DFT results

Q: What does r2SCAN+D3(BJ)-ATM give for a neutral vacant O site (Va_O) in FrSbO₃ (P-1) (30-atom supercell, referenced to the pure elements) (remark: doubtful: it relaxed to a cell whose proportions differ from the given one's by over 8%)?
A: The formation enthalpy is 3.8 eV.

Task: estimate the DFT (r2SCAN) result for a (110) slab of Ag₄Cu (P4/nmm) (film thickness 8.1 Å) (remark: doubtful).
Answer: near-Fermi-level density of states (DOS, window half-width ≈ 0.2 eV) 0.229 states/eV per atom

Q: What does PET-MAD-S 1.6 (machine-learned potential) give for Ge at the Ga position (Ge_Ga) (next to 1 As and 3 Sb) in In₅Ga₂AsSb₆ (Cm) (substituted fraction x = 1/6)?
A: The substitution energy E_sub is 0.8 eV.

Q: What does DFT (r2SCAN) give for a (100) slab of MgSO₄ (I-4) (film thickness 10.4 Å)?
A: The CBM depth below vacuum is 3.0 eV.

Task: estimate the hybrid DFT (HSE06) result for Hf2NiCu3Al2 (P3m1).
Answer: near-Fermi-level density of states (DOS, window half-width ≈ 0.4 eV) 0.316 states/eV per atom

Q: What does HISS give for the (001) surface of CoAsTe (P213) (5.9 Å film)?
A: The ionization potential (IP) is 5.6 eV.

Task: estimate the DFT (r2SCAN) result for the (100) surface of DyNi2Si2 (I4/mmm) (3.9 Å film) (remark: doubtful: the cell isn't fully relaxed).
Answer: work function φ 4.2 eV

Q: What does TM give for BPSe₄ (I-4)?
A: The electron band mass is 0.96 mₑ.

Q: What does hybrid DFT (HSE06) give for a (11-20) slab of Ta₄SnC₂As (P-6m2) (film thickness 8.1 Å) (remark: doubtful)?
A: The near-Fermi-level density of states (DOS, window half-width ≈ 0.2 eV) is 0.347 states/eV per atom.

Task: estimate the DFT (PBEsol) result for Cr₂C (R-3m).
Answer: length of lattice vector a 2.759 Å, unit-cell parameter c 12.97 Å, crystal density 6.758 g/cm³, mean nearest-neighbor separation 1.936 Å and smallest interatomic separation 1.936 Å

Q: What does PBEsol+D3 give for the (010) surface of Ca5S4Se (C2/m) (4.0 Å film) (remark: doubtful: it includes the strain energy of another functional's geometry)?
A: The E_surf is 1.0 J m-2.

Q: What does BEEF-vdW give for a neutral O interstitial in MnNi14As (P4/mmm) (32-atom cell)?
A: The near-Fermi-level density of states (DOS, window half-width ≈ 0.4 eV) is 1.348 states/eV per atom, the spin polarisation near the Fermi level is -41.06 %, the net spin magnetization integrated over the cell is 19.76 Bohr magnetons and the largest local spin magnetic moment μ_spin is 3.348 Bohr magnetons.

Q: What does hybrid DFT (HSE06) give for Be₄SbAsN₆ (Cm)?
A: The cell volume per atom is 9 Å³ per atom.

Q: What does DFT (r2SCAN) give for CaMgGe₄O₁₀ (Pmc2₁)?
A: The crystal density is 5.085 g/cm³, the mean nearest-neighbor separation is 1.888 Å, the length of lattice vector a is 5.676 Å, the unit-cell edge length b is 7.334 Å, the unit-cell parameter c is 8.078 Å and the mean Ca–neighbor distance (8 nearest neighbors) is 2.415 Å.

Task: estimate the PBEsol+SOC result for a (110) slab of ScTiCo₂ (P4/mmm) (film thickness 4.2 Å).
Answer: magnetic moment per atom 0.0 μ_B/atom

Task: estimate the hybrid DFT (HSE06) result for Na substituting for Zr in Hf2ZrIrAu2Al3 (Amm2) (1 in 4).
Answer: near-Fermi-level density of states (DOS, window half-width ≈ 0.4 eV) 0.402 states/eV per atom

Task: estimate the DFT (PBEsol) result for ordered CsMgZn₃As₀.₅P₂.₅ (Fmm2).
Answer: cell volume per atom 22 Å³ per atom

Task: estimate the SOGGA result for Ni₂AgCuAl₆ (P3m1).
Answer: near-Fermi-level density of states (DOS, window half-width ≈ 0.4 eV) 0.211 states/eV per atom

Q: What does hybrid DFT (HSE06) give for the (001) surface of Pb2PdCl6 (P21/c) (8.1 Å film)?
A: The E_surf is 0.1 J m-2.

Task: estimate the PET-OMat-S (machine-learned potential) result for Ag at the Li position (Ag_Li) (14-fold site) in Li₃MgAl₄ (P-4m2) (substituted fraction x = 1/12).
Answer: substitution energy E_sub -0.1 eV

Q: What does DFT (r2SCAN) give for a neutral vacant O site (Va_O) (site 1 of 4) in Cu₂NiSiO₅ (C2/m) (36-atom supercell)?
A: The net spin magnetization integrated over the cell is 14 Bohr magnetons and the largest local spin magnetic moment μ_spin is 1.692 Bohr magnetons.

Q: What does DFT (PBEsol) give for FeRhNi2 (I4/mmm)?
A: The calculated electronic band gap is 0.0 eV.

Q: What does HISS give for a (001) slab of FeZn₂ (Cmcm) (film thickness 4.2 Å)?
A: The spin polarisation near the Fermi level is 34.05 % and the largest local spin magnetic moment μ_spin is 3.251 Bohr magnetons.

Q: What does hybrid DFT (HSE06) give for the (110) surface of IrGaGe2 (Cmcm) (7.1 Å film) (remark: doubtful)?
A: The work function φ is 4.4 eV.

Q: What does DFT (PBEsol) give for a (100) slab of MgLa₂SiO₆ (I4/m) (film thickness 5.4 Å)?
A: The calculated direct band gap is 3.901 eV.

Q: What does PET-OMat-S (machine-learned potential) give for a (100) slab of Co₂Zn₂Ga (P4/mbm) (film thickness 8.8 Å)?
A: The E_surf is 1.6 J m-2.

Q: What does hybrid DFT (HSE06) give for Nb at the Ta position (Nb_Ta) in MgTaNi₂ (P4/mmm) (substituted fraction x = 1/8)?
A: The near-Fermi-level density of states (DOS, window half-width ≈ 0.4 eV) is 0.360 states/eV per atom.

Task: estimate the DFT (PBEsol) result for substitutional Au (Au_Al) in hexagonal close-packed Al (substituted fraction x = 1/36) (remark: doubtful).
Answer: near-Fermi-level density of states (DOS, window half-width ≈ 0.4 eV) 0.382 states/eV per atom

Task: estimate the DFT (r2SCAN) result for a neutral vacant Mg site (Va_Mg) in Ca₆MgGa (I4/mmm) (32-atom supercell).
Answer: average outward displacement of the defect's nearest neighbors -0.092 Å and greatest distance moved by any host atom 0.114 Å

Q: What does r2SCAN+SOC give for a (101) slab of Sc₃Ru₂Pt (P4/mmm) (film thickness 12.2 Å)?
A: The work function φ is 3.3 eV.

Q: What does vdW-DF2 give for ordered Hg₀.₂₅Zn₀.₇₅S₀.₇₅Te₀.₁₂₅Se₀.₁₂₅ (Pm)?
A: The calculated electronic band gap is 0.0 eV.

Q: What does MACE-MPA-0 (machine-learned potential) give for a neutral vacant Au site (Va_Au) (next to 2 Si) in Ba₂Au₃Si (Pmm2) (24-atom supercell, referenced to the pure elements)?
A: The formation enthalpy is 1.7 eV.